Calculated properties

We ran r2SCAN meta-GGA on rock-salt MgS (anion: S) and found that its hydrolysis reaction energy ΔE for H$_{2}$S generation is -0.43 eV per H₂O.
We ran HSE06+D3 on BiTi$_{6}$S$_{13}$Cl [#146] (anion: S) and found that its hydrolysis reaction energy ΔE for H$_{2}$S generation is -0.21 eV per H₂O.